VTeF (P42/mmc) / r²SCAN+rVV10 / enthalpy of formation: -1.7 eV per atom
NiAgPS₄ (P-1, #2) / r²SCAN+rVV10 / enthalpy of formation: -0.3 eV per atom
MnTaLiH₆ (F-43m, #216) / r2SCAN / enthalpy of formation: -0.1 eV per atom
YTiN2 (R-3m) / r2SCAN / enthalpy of formation: -1.8 eV per atom
Tl₄Pd₁₁CoH₄ (I4/mmm, #139), spin polarization neglected / r2SCAN / enthalpy of formation: -0.2 eV per atom
Cr₂La₂B₃ (R-3m, #166) / r2SCAN / enthalpy of formation: -0.2 eV per atom
Cu₂SiO₅ (P-1, #2) / r2SCAN / enthalpy of formation: -1.5 eV per atom
HfSc₃H₈ (R-3m, #166) / r2SCAN / enthalpy of formation: -0.7 eV per atom
Nb₅Si₂ (P-1, #2) / r2SCAN / enthalpy of formation: -0.4 eV per atom
MoBiO₃ (P-1, #2) / r²SCAN+rVV10 / enthalpy of formation: -1.7 eV per atom
SnMg₂S₄ (I-42d, #122) / r²SCAN+rVV10 / enthalpy of formation: -1.1 eV per atom
ZrPdO₃ (P-1, #2) / r2SCAN / enthalpy of formation: -2.4 eV per atom
PtO₅Se (P2₁/c, #14) / r²SCAN+rVV10 / enthalpy of formation: -0.5 eV per atom
Tb6CrTe2 (P-62m) / r2SCAN / enthalpy of formation: -0.7 eV per atom
Al₃NTe₃ (Cm, #8) / r²SCAN+rVV10 / enthalpy of formation: -0.8 eV per atom
TaInTl₂S₅ (P-1, #2) / r2SCAN / enthalpy of formation: -0.8 eV per atom